Computed values

When the reaction Zn(C2H5)(acac)* → Zn(acac)* + C2H5* on Rh(111) (acac: acetylacetonate) is calculated with rev-vdW-DF2 (remark: this method missed its lab check), the activation barrier from the adsorbed reactant is 0.01 eV and the energy of the transition state relative to the gas-phase reactant is -2.35 eV.

When vanadium on the gallium site in InGaZnO$_{4}$ (P2/m) (Ga and Zn ordered in rows, charge +1, spin 1/2, about Cs symmetry, nucleus: O with 1 V at 1.71 Å and 2 Zn at 2.05 Å, 1.71 Å from the atom with the most spin) is calculated with HSE06, the principal ¹⁷O hyperfine value (smallest in size) is 5.28 MHz, the principal ¹⁷O hyperfine value (middle in size) is 7.35 MHz, the principal ¹⁷O hyperfine value (largest in size) is 11.5 MHz and the core-polarization part of the isotropic ¹⁷O hyperfine coupling is -8.31 MHz.

We ran PBEsol on r2SCAN geometries on interstitial B at the coherent twin boundary on (111) in Ru (Fm-3m) (remark: not checked against measurements) and found that its segregation energy (on the lowest site in the fault, negative if bound) is 0.814 eV and its segregation energy (on the lowest site near the fault, negative if bound) is 0.023 eV.

When the elementary step N$_{2}$H$_{4}$* + I* → NH$_{2}$NH* + HI* on Mo(110) is calculated with RPBE//rev-vdW-DF2, the activation barrier from the separately adsorbed reactants is 2.09 eV.

We ran ωB97M-V/C-PCM//B3LYP-D4 on the aqueous cleavage of the Si-N bond of Si(NHSiH3)2F-NHSiH3 (a cluster model of silicon nitride) by H2O2 (keeping its O-O bond) (microsolvated by 3 extra waters, 1 mol/L etchant, associative route) (remark: this method missed its lab check) and found that its Gibbs energy of the reactant complex relative to the separated reactants (25 °C) is 33.2 kJ/mol, its Gibbs energy of the first intermediate relative to the separated reactants (adduct, 25 °C) is 80.4 kJ/mol, its Gibbs energy of the second intermediate relative to the separated reactants (adduct, 25 °C) is 32.7 kJ/mol, its Gibbs energy of the third intermediate relative to the separated reactants (adduct, 25 °C) is 26.7 kJ/mol, its Gibbs energy of the third transition state relative to the separated reactants (Si-N breaks, 25 °C) is 45.0 kJ/mol and its Gibbs energy of the product complex relative to the separated reactants (25 °C) is -1.2 kJ/mol.

When a Zn atom (bonded to 4 O at 1.91 to 2.13 Å) in amorphous mixed oxide of indium, gallium and zinc in the atomic proportions 2:2:1 (quenched, defect-free, sample ID 5) is calculated with HSE06 on r2SCAN geometries (remark: such values missed their lab check; a learned potential made the glass), the quadrupole coupling C_Q of ⁶⁷Zn is -21.1 MHz.

When Hf-doped wurtzite ZnO with Hf on 2.08% of cation sites and charge-compensating vacancies on 2.08% of cation sites (fully relaxed, single Zn$_{46}$HfO$_{48}$ SQS, single domain) is calculated with r2SCAN+rVV10 (remark: this method missed its lab check), the piezoelectric constant d33 is 17.0 pm/V, the piezoelectric constant d31 is -7.3 pm/V, the piezoelectric constant d15 is -13.8 pm/V and the piezoelectric constant d33,f of a clamped film (along c) is 8.54 pm/V.

When gaseous OsCp (name: (cyclopentadienyl)osmium) is calculated with r2SCAN-D4//ωB97X-D3(BJ) (remark: a structure keeps a stray imaginary mode), the vertical ionization energy is 6.21 eV.